Simulation summary

orthorhombic Rh$_2$PtCuAl$_8$ [C222], neutral Cu antisite on the Pt site, relative to the pure elements, supercell of 48 atoms; r²SCAN+rVV10; defect formation energy 1.49 eV
monoclinic Hf$_2$TaSSe$_5$ [Cm]; r²SCAN; average DOS within approximately ±0.2 eV of the Fermi level 0.313 states/eV per atom
rhombohedral La$_6$MoO$_{12}$ [R-3]; GGA-PBEsol; bulk elastic modulus 132 GPa
monoclinic Bi$_3$SbSe$_2$Te$_4$ [Pm]; rev-vdW-DF2; mixing energy relative to Sb$_2$SeTe$_2$ and Bi$_2$SeTe$_2$ in the R-3m structure 1.703 meV atom⁻¹
orthorhombic Ba$_4$La$_4$SbAs$_3$ [Amm2]; PET-OMat-S (machine-learned potential); formation energy -0.90 eV atom⁻¹
trigonal Zn$_2$Al$_7$(10-10) [P-31m], 4.2 Å thin film; HISS; calculated band gap 0.00 eV
orthorhombic Ta$_3$WS$_6$Se$_2$ [Imm2], neutral Se antisite on the S site (next to 2 Ta and 1 W), supercell size: 24 atoms; HISS; average DOS within approximately ±0.4 eV of the Fermi level 0.326 states/eV per atom
rhombohedral Sc$_2$Pd$_3$Sn$_2$ [R3m], neutral vacancy on the Pd sublattice (14-fold site), relative to the pure elements, supercell of 28 atoms; HSE (remark: doubtful: it includes the strain energy of another functional's geometry); defect formation energy 1.29 eV